First-principles data

Task: estimate the r²SCAN result for Hf3Zr2Al [Cmmm, orthorhombic].
Answer: unscreened plasma energy of free electrons 3.25 eV, least unscreened plasma energy over polarisations 2.95 eV, lowest plasmon 16.93 eV, plasmonic quality −ε1/ε2 at 633 nm 0.23, sunlight absorbed by an opaque piece 38 % and daylight through a 10 nm film 23 %

Q: What does r²SCAN give for HfTi4Cu [P4/mmm]?
A: The unscreened plasma energy of free electrons is 3.34 eV, the least unscreened plasma energy over polarisations is 3.14 eV, the lowest plasmon is 16.67 eV, the plasmonic quality −ε1/ε2 at 633 nm is 0.29, the sunlight absorbed by an opaque piece is 38 % and the daylight through a 10 nm film is 25 %.